Computed values

α-cristobalite SiO₂(101) with 4.9 Q³ silanols/nm², C atom (in C5H7NiO2; bonded to H and 2 C) of the adsorbed product of the step O-H* + Ni(acac)2 → O-Ni(acac)* + Hacac, adsorbate coverage of 0.61 per nm² by HSE06 ΔSCF on r²SCAN+rVV10 geometries (remark: not checked against measurements; the product may have lower forms) → core-level C 1s binding-energy shift (relative to C bonded to H and 2 C in gaseous Ni(acac)2) 0.54 eV
(110) surface of molybdenum with a 2×1 superstructure of oxygen in threefold hollows at half-monolayer coverage, C atom (bonded to 3 H and C; one of 4 alike) of intact adsorbed Si(OEt)4, adsorbate coverage of 0.89 per nm² by r²SCAN ΔSCF on r²SCAN+rVV10 geometries (remark: not checked against measurements; at best metastable, as a reacted form is lower; the hole is probably overscreened in this small cell) → core-level C 1s binding-energy shift (relative to C bonded to 3 H and C in gaseous Si(OEt)4, after adding the adsorbate-free surface's work function) -0.15 eV, final-state (screening) part of the C 1s shift (relative to C bonded to 3 H and C in gaseous Si(OEt)4, after adding the adsorbate-free surface's work function) -1.28 eV